DFT results

Within r2SCAN ΔSCF on r2SCAN+rVV10 geometries, an F atom (bonded to Si of the surface; one of 2 alike) of reacted SF4 (split into F2S (on Si) and 2 × F (on Si)) on H-terminated Si(100)-(2×1) (one H per dimer atom) (coverage = 0.85/nm2) (remark: not checked against measurements; other products may be lower) is found to have a F 1s binding energy shift with respect to the mean F bonded to S in the free SF₄ molecule (4 atoms) of -3.71 eV, an initial-state F 1s core-level shift vs. F bonded to S in gas-phase SF₄, averaged over 4 such atoms of -1.98 eV and a ΔBE_final(F 1s) vs. F bonded to S in gas-phase SF₄, averaged over 4 atoms of this kind of -1.73 eV.
Within harmonic transition-state theory on r2SCAN+rVV10//rev-vdW-DF2, the dissociation of adsorbed O₂ into 2 O adatoms on Rh(111) with PF₃ preadsorbed at 3.0 nm⁻² (surface cell area 1.01 nm²) (remark: the same calculation in rev-vdW-DF2 missed its lab check on clean surfaces' barriers; any barrier to entering the layer is left out; the slab's lower magnetic state isn't used) is found to have a log10(s_r) at 300 °C, with s_r the reactive sticking coefficient without blocking by the layer of 0.0.
An N atom (bonded to 2 C and Si) of intact adsorbed SiMe2(NMe2)2 on pristine In₀.₅Ga₀.₅As (110) facet (coverage = 0.69/nm2) was studied in r2SCAN on r2SCAN+rVV10 geometries (remark: the alloy is an ordered stand-in), where its N Bader charge (ground state) equals -1.60 e, its q_Bader(N) with the core hole (hole charge included) equals -1.34 e and its adsorbate's uptake of Bader electrons in response to core ionisation (overstates the charge transfer) equals 0.11.
a Si vacancy with added H near the interface of pseudomorphic Si0.5Ge0.5 on Si(001) (in the silicon, 3.4 Å away from interface 1) was studied in TASK (remark: one site in one model; shallow levels aren't counted), where its stable charge state q at E_F = E_V (Si₀.₅Ge₀.₅) equals 0.00 e and its stable charge state at the CBM of Si₀.₅Ge₀.₅ equals -2 e.
A pair made of a Hf dopant on an Al site and an O monovacancy (Hf_{Al}–V_{O}) in θ-aluminum oxide [C2/m] (charge 0, spin 1/2, on the Al site with 6 O at a mean 1.93 Å and the O site with 3 Al at a mean 1.79 Å, about Cs symmetry, nucleus: O with 2 Al at 1.75 to 1.89 Å and 1 Hf at 2.07 Å, 2.07 Å from the atom with the most spin, mean of 2 alike) was studied in r2SCAN on HSE06 geometries, where its Voronoi spin population of the atom equals 0.043 electrons.
amorphous Na₂Si₂O₅ with one added La atom (E_F at midgap) was studied in PBEsol on r2SCAN geometries (remark: not checked against measurements; a learned potential made the glass), where its stable charge state q equals 3 e.
A pair made of a Sc dopant on a Si site and H in an interstitial position (Sc_{Si}–Hᵢ) in 4H-silicon carbide [P6₃mc] (4H polytype, charge 0, on the Si site with 4 C at 1.88 to 1.89 Å, atom: C with 3 Si at 1.83 to 1.84 Å and 1 Sc at 2.11 Å, 2.1 Å from the defect) was studied in r2SCAN ΔSCF (remark: such values missed their lab check), where its C 1s core-level shift relative to the same site in the perfect crystal equals -0.92 eV, its C 1s binding energy minus its site-averaged value in the defect-free lattice equals -0.95 eV, its initial-state term of ΔE_B(C 1s) (defective minus perfect crystal, same site) equals -0.85 eV and its final-state contribution to the C 1s core-level shift relative to the same site in the perfect crystal equals -0.07 eV.
An Os dopant on a C site (Os_{C}) in Al1 C1 Ta2 [P6₃/mmc] was studied in RPBE on r2SCAN geometries (remark: not checked against measurements; the whole cell distorts, so it may depend on the cell's size), where its heat of solution of osmium (references: bulk Os, diamond-phase carbon) equals 5.74 eV.
Within RPBE on rescaled rev-vdW-DF2 geometries, P(ads) on the Si-terminated (101̄2) face of TaSi₂ (phosphorus coverage of 1.0 nm⁻², most stable position) (remark: the same calculation in rev-vdW-DF2 missed its lab check on pure metals) is found to have an E_ads(P) vs. PH₃(g) − 3/2 H₂(g) (exothermic if < 0) of -1.09 eV.
Within hybrid DFT (HSE06), In-for-Si substitution near the interface of a-SiO₂ capping a-InGaZnO₄ (model 2) (d = 1.6 Å from interface 1 into a-SiO₂, local coordination 4 × O) (remark: one site in one model) is found to have a net magnetic moment (spin only) in charge state -1 of 0.00 μ_B, a minimum bond length at the In atom (In–O bond), charge state -1 of 1.978 Å and a net atomic charge on the In atom from IAO population analysis, charge state -1 of 1.36 e.
Within RPBE//r2SCAN+rVV10, GaN(101̄0) passivated by one OH on each outermost Ga and one H on each outermost N, with 8.1 HF per nm² adsorbed (0.99 nm² surface cell) (remark: a rebuilt layer, which a real surface needn't reach) is found to have a ΔV_vac relative to the unmodified surface, referenced to the bulk-like potential in the slab interior of -1.22 eV.
Within HSE06 ΔSCF on r2SCAN+rVV10 geometries, a C atom (bonded to H, O and C, and to N of the surface) of intact adsorbed MeCHO on non-crystalline Si₂N₂O with 1.7 NH₂, 3.4 OH and 3.4 NH terminations per nm² (coverage = 0.85/nm2) (remark: its lab check passed, but had no case like this; one small patch, and a learned potential made the glass; the surface is metastable, as it has a lower form; at best metastable, as a reacted form is lower) is found to have a binding energy E_b of the carbon 1s level with respect to the vacuum level of the surface without adsorbates (calibrated to one measured line) of 292.78 eV.